IrGa in contact with O-terminated diamond(001) by r2SCAN with HSE06 band edges (remark: this method failed its lab check) => n-type Schottky barrier 3.23 eV, p-type Schottky barrier 2.06 eV
zirconium monotelluride (112̄0)/hexagonal boron nitride (0001) interface by r2SCAN+rVV10 => shortest film–substrate distance 3.48 angstrom, interface dipole potential 0.30 eV
HoTl(110)/silver subfluoride (011̄1) interface by r2SCAN+rVV10 => ideal work of separation (W_sep) 2.59 J/m2, shortest film–substrate distance 2.11 angstrom, interfacial contact potential -0.79 eV
Ir₂Si in contact with aluminum nitride (0001) by r2SCAN => specific interface energy γi 1.78 J/m2
hafnium nitride in contact with gallium phosphide (001) by r2SCAN => specific interface energy γi 1.27 J/m2
palladium ditelluride (0001)/tetragonal barium titanate (100) interface by r2SCAN+rVV10 => shortest film–substrate distance 3.07 angstrom, interface dipole potential -0.18 eV
germanium(110)/zinc germanium arsenide (110) by r2SCAN+rVV10 with HSE06 band edges (remark: not checked against measurements) => ΔEv (film relative to the substrate) 0.48 eV, ΔEc (film relative to the substrate) 0.13 eV
ErAu₂ in contact with α-Ga₂O₃(0001) by r2SCAN => specific interface energy γi -3.32 J/m2